First-principles data

[r²SCAN+rVV10] Mg4AsCl5 (space group Cmmm): calculated density = 2.73 g/cc, energy relative to competing phases = 80 meV per atom, cohesion energy = 3.48 eV/atom
[DFT (r2SCAN)] DyCuSi3 (space group I4mm): formation energy from the elements = -0.30 eV/atom
[r²SCAN] WSe2 containing 10^17.5 As atoms/cm³, grown at 1100 °C and anion richness 0.12 (0 = anion-poor, 1 = anion-rich) (remark: in holes, at the solubility limit): base-10 logarithm of the doping limit per cm³ = 20.21
[r²SCAN+rVV10] LiCuBr2 (space group I41/amd): formation energy from the elements = -0.95 eV/atom
[r²SCAN+rVV10] CuSe2Cl (space group P21/c): calculated density = 4.58 g/cc, energy relative to competing phases = -24 meV per atom, cohesion energy = 3.09 eV/atom
[r²SCAN] SiC (polytype 4H, dopant Al, dopant concentration 10^20.27/cm³, growth temp. 2200 °C, anion share 1): base-10 logarithm of the hole concentration per cm³ = 19.97, log10 of the compensating charge density in cm⁻³ = 15.96, dopant supersaturation = -0.398 eV
[PBEsol] HfO2: the (−111) surface of monoclinic HfO2 with 2 Cl, 2 F and 2 H added, structure f9ef00: energy change from the start = -0.25 eV
[hybrid DFT (HSE06)] Li2Er8H8S9 (space group R-3m) (remark: 4f levels left out): theoretical energy gap = 2.50 eV
[HSE (32% exact exchange)] Si point defect in the Al44Ga4N48 host: ΔE vs. unstrained binaries = 3 meV per cation
[PET-MAD, by classical dynamics] K3Na3La4O9 (space group R3m), element: Na, temperature: 600, vacancies: 2 (remark: an upper limit): base-10 logarithm of the sodium tracer diffusivity D* (or its upper bound) at 600 K and 2% vacancies on the Na sublattice, by MD using a universal MLIP = -5.55 cm²/s, log₁₀ of the MD-simulated 600 K Na ionic conductivity σ (Na vacancy fraction 2%, universal MLIP, may be an upper limit) = -1.12 S/cm
[PBEsol] Si: the Si(001) surface with 1 As, 1 P, 1 Si and 2 H added, structure 96e2a7: energy change from the start = -2.99 eV
[DFT (r2SCAN)] Sr3GdRhO6 (space group R-3c): elongation of the equilibrium morphology = 1.85, equilibrium morphology flatness = 1, percentage of total facet area from the dominant form in the equilibrium morphology = 50 %, weighted surface energy of the Wulff shape = 1.14 J/m², formation energy of a 5-nanometer particle = -2.642 eV/atom